Simulation summary

Formula	Space group	Theory	Interband ε2 at 3 eV	Interband ε2 at 5 eV
SnInAg5	P4/mmm	r²SCAN	6.7	4.0
Pt2MnW	P4/mmm	r²SCAN	21	9.4